{"compound": "Ta", "space_group": "Im-3m", "system": "surface step with line direction [001] on the (110) plane, one atomic layer in height, derived from (310) without reconstruction, steps separated by terraces of width 4.6 Å", "method": "r2SCAN+rVV10 on rescaled PBEsol geometries", "remark": "this method missed its lab check", "energy to form one repeat length of step edge [meV]": 503, "E_step per unit length [meV/Å]": 152.4}
{"compound": "CoSi2", "system": "close-packed A-step edge (square microfacet) on the (111) face, unreconstructed fluorite lattice, single-height step modelled by a stepped (113) surface, terraces 5.4 Å across capped by a whole Si-Co-Si triple layer, third most favourable edge in PBEsol with chemical potentials halfway between their limits, 4-coordinate Co as the most undercoordinated atom, 1 Si atom missing per repeat compared with the bulk and terraces", "method": "r2SCAN+rVV10 on rescaled PBEsol geometries", "remark": "this method missed its lab check", "step formation energy per period at chemical potentials midway between the elemental limits [meV]": 1602, "formation energy per unit length of step edge (chemical potentials centered between the pure-element bounds) [meV/Å]": 426.9, "cobalt-rich step-edge formation energy per repeat (μ_Co at its pure-element value) [meV]": 1278, "silicon-rich step-edge formation energy per repeat (μ_Si at its pure-element value) [meV]": 1926}
{"compound": "Ir", "space_group": "Fm-3m", "system": "close-packed A-step edge (square microfacet) on the (111) face, one atomic layer in height, derived from (112) without reconstruction, steps separated by terraces of width 6.3 Å", "method": "DFT (PBEsol)", "remark": "the same calculation in r2SCAN+rVV10 missed its lab check", "energy to form one repeat length of step edge [meV]": 738, "E_step per unit length [meV/Å]": 272.1}
{"compound": "NiSi2", "system": "open [11-2] step on the (111) surface, CaF2-type, unreconstructed vicinal (132), 7.6 Å wide terraces terminated by a complete Si-Ni-Si trilayer, stoichiometric monolayer-high step, lowest-energy edge (PBEsol, midpoint of the chemical potential range), least coordinated atom Si (CN = 5)", "method": "r2SCAN+rVV10 on rescaled PBEsol geometries", "remark": "this method missed its lab check", "energy to form one repeat length of step edge [meV]": 1176, "E_step per unit length [meV/Å]": 178.6}
{"compound": "MoSi2", "system": "surface step with line direction [001] on the (110) plane, C11b structure, unreconstructed, one layer high, from the vicinal (320) surface with terraces 11.3 Å wide", "method": "LDA on rescaled PBEsol geometries", "remark": "the same calculation in r2SCAN+rVV10 missed its lab check", "energy to form one repeat length of step edge [meV]": 1288, "E_step per unit length [meV/Å]": 165.3}
{"compound": "AlNi", "space_group": "Pm-3m", "system": "surface step with line direction [1-10] on the (110) plane, single-height step on vicinal (4 4 -1) with 11.4 Å wide terraces, no reconstruction, PBEsol lowest-energy edge at midpoint chemical potentials, minimum coordination number 7 at Al, 0.5 extra Al atoms per repeat unit with respect to the bulk and terraces", "method": "r2SCAN+rVV10 on rescaled PBEsol geometries", "remark": "this method missed its lab check", "step formation energy per period at chemical potentials midway between the elemental limits [meV]": 486, "formation energy per unit length of step edge (chemical potentials centered between the pure-element bounds) [meV/Å]": 120.4, "nickel-rich step-edge formation energy per repeat (μ_Ni at its pure-element value) [meV]": 831, "aluminum-rich step-edge formation energy per repeat (μ_Al at its pure-element value) [meV]": 142}
{"compound": "AlRu", "space_group": "Pm-3m", "system": "step along [011] on the Al-terminated (100) surface, unreconstructed, one layer high, from the vicinal (6 -1 1) surface with terraces 12.6 Å wide, second lowest-energy edge termination in PBEsol at midway chemical potentials, whose least coordinated atom is Al with 4 neighbours, with 1 more Al atom per period than the crystal and its terraces would have", "method": "RPBE on rescaled PBEsol geometries", "remark": "the same calculation in r2SCAN+rVV10 missed its lab check", "step formation energy per period at chemical potentials midway between the elemental limits [meV]": 1738, "formation energy per unit length of step edge (chemical potentials centered between the pure-element bounds) [meV/Å]": 406.9, "ruthenium-rich step-edge formation energy per repeat (μ_Ru at its pure-element value) [meV]": 2368, "aluminum-rich step-edge formation energy per repeat (μ_Al at its pure-element value) [meV]": 1109}
{"compound": "NTi", "space_group": "Fm-3m", "system": "densely packed B-step with triangular microfacets on the N termination of the (111) surface, (332) vicinal, 13.8 Å terraces, step height 1 layer, no reconstruction, 2nd-lowest-energy edge termination (PBEsol, midpoint μ), min. CN = 2 at N, N excess 0.33 atoms/period vs bulk + terraces", "method": "RPBE on rescaled PBEsol geometries", "remark": "the same calculation in r2SCAN+rVV10 missed its lab check; a single point with large forces left, so relaxing it would change the energy; may include a rearrangement that the flat terrace's cell can't make; the unreconstructed terrace may be unstable against steps", "step formation energy per period at chemical potentials midway between the elemental limits [meV]": 1853, "formation energy per unit length of step edge (chemical potentials centered between the pure-element bounds) [meV/Å]": 612.1, "titanium-rich step-edge formation energy per repeat (μ_Ti at its pure-element value) [meV]": 2364, "nitrogen-rich step-edge formation energy per repeat (μ_N at its pure-element value) [meV]": 1341}
{"compound": "Al", "space_group": "Fm-3m", "system": "close-packed A-step edge (square microfacet) on the (111) face, one atomic layer in height, derived from (112) without reconstruction, steps separated by terraces of width 6.6 Å", "method": "RPBE on rescaled PBEsol geometries", "remark": "the same calculation in r2SCAN+rVV10 missed its lab check; not converged with the slab's thickness or the k-mesh", "energy to form one repeat length of step edge [meV]": 221, "E_step per unit length [meV/Å]": 76.9}
{"compound": "Ru", "space_group": "P6_3/mmc", "system": "surface step with line direction [-12-10] on the (10-10) plane, vicinal surface: (20-21), unreconstructed, step height: one layer, terrace width: 8.5 Å, terrace termination: short d12, edge termination: 2nd lowest PBEsol energy, min. CN: 6 (Ru)", "method": "LDA on rescaled PBEsol geometries", "remark": "the same calculation in r2SCAN+rVV10 missed its lab check", "energy to form one repeat length of step edge [meV]": 829, "E_step per unit length [meV/Å]": 309.8}
{"compound": "Rh", "space_group": "Fm-3m", "system": "step along [011] on the (100) surface, unreconstructed, one layer high, from the vicinal (5 -1 1) surface with terraces 6.7 Å wide", "method": "r2SCAN+rVV10 on rescaled PBEsol geometries", "remark": "this method missed its lab check", "energy to form one repeat length of step edge [meV]": 217, "E_step per unit length [meV/Å]": 81.0}
{"compound": "Cu", "space_group": "Fm-3m", "system": "surface step with line direction [1-10] on the (110) plane, one atomic layer in height, derived from (3 3 -1) without reconstruction, steps separated by terraces of width 5.3 Å", "method": "DFT (PBEsol)", "remark": "the same calculation in r2SCAN+rVV10 missed its lab check", "energy to form one repeat length of step edge [meV]": 13, "E_step per unit length [meV/Å]": 5.0}
{"compound": "Mo", "space_group": "Im-3m", "system": "step along [001] on the (110) surface, unreconstructed, one layer high, from the vicinal (320) surface with terraces 11.1 Å wide", "method": "LDA on rescaled PBEsol geometries", "remark": "the same calculation in r2SCAN+rVV10 missed its lab check", "energy to form one repeat length of step edge [meV]": 687, "E_step per unit length [meV/Å]": 220.6}
{"compound": "WSi2", "system": "step along [1-10] on the (110) surface, C11b structure, unreconstructed, one layer high, from the vicinal (2 2 -1) surface with terraces 15.6 Å wide, second lowest-energy edge termination in PBEsol at midway chemical potentials, whose least coordinated atom is Si with 5 neighbours, stoichiometric", "method": "r2SCAN+rVV10 on rescaled PBEsol geometries", "remark": "this method missed its lab check", "energy to form one repeat length of step edge [meV]": 567, "E_step per unit length [meV/Å]": 125.0}
{"compound": "Al3Sc", "system": "open [11-2] step on the (111) surface, L12 structure, unreconstructed, one layer high, from the vicinal (243) surface with terraces 8.6 Å wide, second lowest-energy edge termination in PBEsol at midway chemical potentials, whose least coordinated atom is Al with 6 neighbours, with 0.33 fewer Sc atoms per period than the crystal and its terraces would have", "method": "DFT (PBEsol)", "remark": "the same calculation in r2SCAN+rVV10 missed its lab check", "step formation energy per period at chemical potentials midway between the elemental limits [meV]": 1566, "formation energy per unit length of step edge (chemical potentials centered between the pure-element bounds) [meV/Å]": 156.9, "aluminum-rich step-edge formation energy per repeat (μ_Al at its pure-element value) [meV]": 1252, "scandium-rich step-edge formation energy per repeat (μ_Sc at its pure-element value) [meV]": 1880}
{"compound": "Pb", "space_group": "Fm-3m", "system": "B step (close-packed, with a triangular microfacet) on the (111) surface, unreconstructed, one layer high, from the vicinal (332) surface with terraces 16.1 Å wide", "method": "RPBE on rescaled PBEsol geometries", "remark": "the same calculation in r2SCAN+rVV10 missed its lab check; not converged with the slab's thickness or the k-mesh", "energy to form one repeat length of step edge [meV]": 55, "E_step per unit length [meV/Å]": 15.1}
{"compound": "Ti", "space_group": "P63/mmc", "system": "close-packed steps (A and B in turn) on the (0001) surface, unreconstructed, one layer high, from the vicinal (01-19) surface with terraces 11.3 Å wide, mean of two alternating steps", "method": "DFT (PBEsol)", "remark": "the same calculation in r2SCAN+rVV10 missed its lab check", "energy to form one repeat length of step edge [meV]": 236, "E_step per unit length [meV/Å]": 81.3}
{"compound": "Co", "space_group": "P63/mmc", "system": "close-packed steps (A and B in turn) on the (0001) surface, unreconstructed, one layer high, from the vicinal (01-14) surface with terraces 4.2 Å wide, mean of two alternating steps", "method": "r2SCAN+rVV10 on rescaled PBEsol geometries", "remark": "this method missed its lab check", "energy to form one repeat length of step edge [meV]": 457, "E_step per unit length [meV/Å]": 185.3}